## tetragonal ordered Sn0.25Si0.25Ge0.5 in No. 115
MACE-MPA-0 (machine-learned potential) results
atomic volume: 25 Å³ per atom